Task: estimate the HSE06 ΔSCF on r²SCAN geometries result for an O atom (neighbours Ga at 1.90 Å (which has 4 O), Ga at 1.95 Å (5 O), Ga at 2.01 Å (5 O), Zn at 2.03 Å (5 O)) in amorphous Ga-Zn oxide (Ga:Zn = 5:1) (defect-free, quenched sample 1) (remark: not checked against measurements; a learned potential made the glass).
Answer: EB(O 1s) − ⟨EB(O 1s, defect-free film)⟩ 0.36 eV

Task: estimate the PBEsol ΔSCF on HSE06 geometries result for an O atom (bonded to 2 Si at 1.64 Å with an angle of 129°; 3.0 Å from the defect's centre; 1.5 Å into the amorphous SiO2 from the Si/SiO2 interface at the channel's upper face) at a Si dangling bond (backed by three Si, a centre of the Pb family) (charge 0; spin moment 1 μB; 0.9 Å into the Si from the Si/SiO2 interface at the channel's upper face) in a stack of HfO₂/SiO₂ bilayer on (110) silicon (remark: atoms' shifts narrowly missed their lab check; one small model of the interface; the mean of any spin-split line).
Answer: change in the same atom's O 1s binding energy on introducing the defect 0.05 eV

Q: What does HSE06 ΔSCF on r²SCAN geometries give for an O atom (neighbours Ga at 1.83 Å (which has 4 O), Ga at 1.93 Å (4 O), In at 2.20 Å (5 O); 3.68 Å from the defect) at interstitial H (charge -1; as H on metal; nearest metals Ga at 1.8 Å, In at 1.8 Å, Zn at 2.5 Å, In at 2.8 Å and Ga at 2.8 Å) in amorphous 4:2:3 indium-gallium-zinc oxide (remark: not checked against measurements; a learned potential made the glass; usually not the lowest form at this charge; without the cell's charged background, about 0.2 eV higher per unit of positive charge)?
A: The EB(O 1s) − ⟨EB(O 1s, defect-free film)⟩ is 0.32 eV.

Task: estimate the HSE06 ΔSCF on r²SCAN+rVV10 geometries result for an O atom (bonded to H and C, and to Zr of the surface; donating an H bond to O) of intact adsorbed EtOH on surface-hydroxylated m-ZrO₂(1̄11) (4.5 OH_br/nm²) (coverage 0.75 per nm²) (remark: not checked against measurements; a bond of the surface opens).
Answer: core-level O 1s binding-energy shift (relative to O bonded to H and C in gaseous EtOH) -1.56 eV